DFT results

formula  symmetry  system  theory  remark  result
Mo4Ir2PtAg  #25  +0.75% biaxial strain in the (001) plane  r2SCAN  -  lattice parameter a 2.774 Å; lattice parameter b 4.508 Å; lattice parameter c 9.777 Å; volumetric mass density 14.55 g/cm3; nearest-neighbor distance averaged over all atoms 2.757 Å; minimum distance from Mo to its nearest neighbors 2.739 Å
Mo3RuIrPt  #38  +2.4% uniaxial strain along [001]  PET-OMat-S (machine-learned potential)  -  strain energy 6.467 meV per atom; stress along the uniaxial loading direction (positive for tension) 5.748 GPa
HfCoSi  #166  -  PBEsol  -  formation enthalpy -0.42 eV/atom
C7H3F2P  #11  -  evGW0@r2SCAN  -  theoretical electronic band gap 5.03 eV
IrRh6In  #123  +1.5% uniaxial strain along [001]  r2SCAN  -  mean atomic volume 14.6 A^3/atom
C3H5AuIN  #11  -  rVV10  doubtful  electron effective mass m* 4.30 m₀
Ta2CrSi2C5  #156  -  HSE06  doubtful  density of states N(E) averaged over approximately EF ± 0.4 eV 0.152 states/eV per atom; DOS spin polarization near EF -4.16 %; max. atomic spin moment ms 2.416 μB
UCo3  R-3m  +1.5% biaxial strain in the (0001) plane  HSE06  -  density of states N(E) averaged over approximately EF ± 0.4 eV 0.763 states/eV per atom
CaIrCoSi2  #5  -  optPBE-vdW  -  density of states N(E) averaged over approximately EF ± 0.4 eV 0.429 states/eV per atom
Zn6SSe2Te3  Pmm2  -  r2SCAN  -  compression modulus 58 GPa
LiGeBiTe3  #156  -  rev-vdW-DF2  doubtful  electron effective mass m* 0.29 m₀
Hg3Zn5S7Se  #156  -  GLLB-SC  -  electron effective mass m* 0.13 m₀
RuAl2B2  #127  -  r2SCAN  -  formation enthalpy -0.35 eV/atom
Ag2AlInS2Te2  #5  -  DD-r2SCANH  -  theoretical lowest direct bandgap 1.779 eV
Ti2V3N5  #187  -  PBEsol  -  formation enthalpy -1.46 eV/atom
Zr2PdMn3Al2  P3m1  -1.6% biaxial strain in the (10-10) plane  PBEsol  -  net magnetization 0.87 μB/atom
TiSi4C5  #160  -  MACE-MPA-0 (machine-learned potential)  -  wavenumber of the lowest-lying optical phonon at the Brillouin zone centre (negative if imaginary) 118.4 1/cm
Te  #19  -  PBEsol+D3  doubtful: it includes the strain energy of another functional's geometry  ΔE (vs. P41 phase) -35.15 meV per atom
Cu2HgSc2S5  #8  -  r2SCAN  -  mean atomic volume 21.9 A^3/atom
LaCu3O4  Pm-3n  -  HSE12s  -  theoretical electronic band gap 0.00 eV
Li2SnGeS4  Cm  -1% biaxial strain in the (100) plane  LAK  -  theoretical lowest direct bandgap 2.705 eV
AgAu5Sn4Sb4  P-1  -  PBEsol  -  mean atomic volume 23.8 A^3/atom
Ta4CoW5  P4/mmm  -  HSE06  -  density of states N(E) averaged over approximately EF ± 0.2 eV 0.445 states/eV per atom; DOS spin polarization near EF 4.68 %; max. atomic spin moment ms 2.054 μB
CdSiAs2  #40  -  MACE-MPA-0 (machine-learned potential)  -  mean atomic volume 25.5 A^3/atom
C10H12As2O8S2  P-1  -  r2SCAN+D3(BJ)  -  formation enthalpy -0.40 eV/atom
NaMg3CdP3  #25  -  PBEsol  doubtful  mean clamped-ion dielectric constant 8.734; mean long-wavelength refractive index 2.955
Cs2UO2Cl4  #12  +2.25% biaxial strain in the (001) plane, other dimensions held  DD-RSH-CAM  -  theoretical electronic band gap 7.16 eV
KScS2  #5  on the lattice of KAlS2  HSE06  -  electron effective mass m* 1.87 m₀
Hf2S  #194  +0.75% shear strain between [0001] and [11-20]  r2SCAN  -  density of states N(E) averaged over approximately EF ± 0.2 eV 0.423 states/eV per atom; strain energy 0.362 meV per atom; shear stress 0.794 GPa
Nb3TeI7  #156  +0.8% uniaxial strain along [11-20]  rev-vdW-DF2  -  electron effective mass m* 0.80 m₀
V6TeSe  #143  at 12 GPa  PBEsol  -  mean atomic volume 12.8 A^3/atom
Pd3TaTeSe7  #6  +1.2% uniaxial strain along [001]  mBEEF  -  density of states N(E) averaged over approximately EF ± 0.4 eV 0.360 states/eV per atom